First-principles data

AlP(110)/SrCu2O2(100) stack by r²SCAN+rVV10 -> separation work 1.24 J m⁻², shortest nearest-neighbour distance across the interface 1.77 Å, interface dipole 1.96 eV
Fm-3m K2PtCl6(111) on Fm-3m Tl2PtCl6(111) by r²SCAN+rVV10 -> separation work 0.368 J m⁻², shortest nearest-neighbour distance across the interface 3.42 Å, interface dipole -0.294 eV
Fm-3m NaCl(100) on P42/mmc PtS(110), fit 2 by r²SCAN+rVV10 -> separation work 0.307 J m⁻², shortest nearest-neighbour distance across the interface 2.61 Å, interface dipole -1.19 eV
CaO(100)/ScNbO4(11-1) stack by r²SCAN+rVV10 -> separation work 1.06 J m⁻², shortest nearest-neighbour distance across the interface 1.97 Å, interface dipole -2.46 eV
rhombohedral LaAlO3(11-20)/Au2O3(010) stack by r²SCAN+rVV10 -> separation work 2.40 J m⁻², shortest nearest-neighbour distance across the interface 1.98 Å, interface dipole -0.647 eV
NbC(100)/KCl(100) stack by r²SCAN+rVV10 (remark: this method failed a lab check: work of separation) -> separation work 0.418 J m⁻²
Fm-3m BaF2(110) on F-43m SiC(110) by r²SCAN+rVV10 -> separation work 1.37 J m⁻², shortest nearest-neighbour distance across the interface 1.67 Å, interface dipole -2.24 eV
GaSb(111)A/Bi4Te3(10-14) stack by r²SCAN+rVV10 -> separation work 0.864 J m⁻², shortest nearest-neighbour distance across the interface 2.71 Å, interface dipole 0.210 eV
SrS(100)/cubic GeTe(100) stack by r²SCAN+rVV10 -> separation work 0.589 J m⁻², shortest nearest-neighbour distance across the interface 3.08 Å, interface dipole -1.32 eV
TaO2(100)/SnSe(100) [Pnma] stack by r²SCAN+rVV10 (remark: this method failed a lab check: work of separation) -> separation work 0.208 J m⁻²
LaGaO3(110)/WSe2(0001) stack by r²SCAN+rVV10 -> separation work 0.361 J m⁻², shortest nearest-neighbour distance across the interface 3.09 Å, interface dipole -0.0534 eV
Pm-3m KZnF3(100) on F-43m CdS(100), fit 2 by r²SCAN+rVV10 -> separation work 1.43 J m⁻², shortest nearest-neighbour distance across the interface 2.23 Å, interface dipole -1.87 eV
NaBr(100)/As2S3(010) stack, lattice match 2 by r²SCAN+rVV10 -> separation work 0.224 J m⁻², shortest nearest-neighbour distance across the interface 3.06 Å, interface dipole -0.0107 eV
Fm-3m KCl(100) on P21/c As2Se3(010), fit 2 by r²SCAN+rVV10 -> separation work 0.199 J m⁻², shortest nearest-neighbour distance across the interface 3.35 Å, interface dipole -0.296 eV
SrS(100)/Ba2SnO4(001) stack by r²SCAN+rVV10 -> separation work 1.11 J m⁻², shortest nearest-neighbour distance across the interface 2.65 Å, interface dipole 1.68 eV
Ba3V2O8(0001)/Sr3V2O8(0001) stack by r²SCAN+rVV10 -> separation work 1.57 J m⁻², shortest nearest-neighbour distance across the interface 2.66 Å, interface dipole -0.317 eV